Calculated properties

crystal; case; theory; remark; result
Si(100)-p(2×2) (clean, buckled dimers); "surface Si atom (bonded to 3 Si, and to O of the adsorbate; 0.5 Å below the adsorbate-free surface's top heavy atom) beside intact adsorbed Mo(CO)6, surface coverage 0.85 nm⁻²"; r²SCAN+rVV10; at best metastable, as a reacted form is lower; "shortest Si–Si bond length 2.34 angstrom; d_max(Si–Si) 2.35 angstrom; substrate–adsorbate bond distance d(Si–O) 1.83 angstrom"
clean C54-TiSi2(001); "surface Si atom (bonded to 3 Si and 4 Ti, and to O of the adsorbate; level with the adsorbate-free surface's top heavy atom) beside intact adsorbed CF3COOH, surface coverage 0.64 nm⁻²"; r²SCAN+rVV10; "the thin slab distorts; the surface is metastable, as it has a lower form"; "shortest Si–Si bond length 2.50 angstrom; d_max(Si–Si) 2.61 angstrom; smallest bond length d(Si–Ti) 2.58 angstrom; Si-Ti bond length (max) 2.98 angstrom; substrate–adsorbate bond distance d(Si–O) 1.84 angstrom"